First-principles data

| crystal | space group | case | functional | result |
|---|---|---|---|---|
| TiMoTaO6 | P-31c | - | PBEsol+DMFT | largest lasting moment of a d shell in the paramagnet 2.757 μB; largest instantaneous moment of a d shell 2.934 μB |
| CaCuCl6 | R-3 | - | PBEsol+DMFT | largest lasting moment of a d shell in the paramagnet 0.040 μB; largest instantaneous moment of a d shell 0.461 μB; mass enhancement of the quasiparticles 1.006 |
| tetragonal TaNi6Ga | P4/mmm | - | PBEsol+DMFT | largest lasting moment of a d shell in the paramagnet 0.037 μB; largest instantaneous moment of a d shell 1.031 μB; mass enhancement of the quasiparticles 1.249 |
| tetragonal ordered Na0.5Li0.5BaNb2O6 | I4/mmm | - | PBEsol+DMFT | largest lasting moment of a d shell in the paramagnet 0.137 μB; largest instantaneous moment of a d shell 1.422 μB; mass enhancement of the quasiparticles 1.145 |
| trigonal VMo4S4Se6 | P3m1 | - | PBEsol+DMFT | largest lasting moment of a d shell in the paramagnet 0.464 μB; largest instantaneous moment of a d shell 1.869 μB; mass enhancement of the quasiparticles 1.286 |
| Co2Pt5Ni3 | C2/m | +0.8% biaxial strain in the (001) plane | PBEsol+DMFT | largest lasting moment of a d shell in the paramagnet 1.405 μB; largest instantaneous moment of a d shell 1.842 μB; mass enhancement of the quasiparticles 2.334 |
| rhombohedral Ti3CrC4 | R-3m | - | PBEsol+DMFT | largest lasting moment of a d shell in the paramagnet 0.475 μB; largest instantaneous moment of a d shell 1.947 μB; mass enhancement of the quasiparticles 1.415 |
| monoclinic Co4PdNi | Cm | - | PBEsol+DMFT | largest lasting moment of a d shell in the paramagnet 1.178 μB; largest instantaneous moment of a d shell 1.734 μB; mass enhancement of the quasiparticles 2.683 |